Computed values

mTASK predicts that GaCs2H4F in P4/mmm, tetragonal (lattice parameters set to Cs2AlH4F values) has a calculated Eg^dir of 5.116 eV.